First-principles data

crystal & space group & theory & ionisation energy I at the semilocal level [eV] & EA (semi-local DFT) [eV] \\
\hline
(010) monoclinic In2Si2O7 surface & P2_1/c, No. 14 & r2SCAN & 7.92 & 4.33 \\
(001) double perovskite Ca2NaIO6 surface & - & r2SCAN+rVV10 & 4.82 & 1.07 \\